DFT results

With transition-state theory on r2SCAN+rVV10, we obtain for the reaction Si-C + NH3 → Si-NH2 + H-C of one molecule with one Si-C bond in amorphous SiC:H dielectric whose H atomic fraction is 42% (represented by Si40C44H60) (for cleavage of one typical Si–C bond of length 1.88 Å, Si center bound to 4 C, departing C bound to 2 H and 2 Si, angles at C of 107°, 108° and 111° to the bond) (remark: not checked against measurements; the glass is a bond-switching model; may be several orders of magnitude too high; no tunnelling or back reaction) a log10 rate coefficient (s⁻¹, molecule already at the bond, 25 °C) of -54.1 and a log10(r/s⁻¹) for the per-bond rate r at 25 °C and an equilibrium gas pressure of 1 bar of -55.0.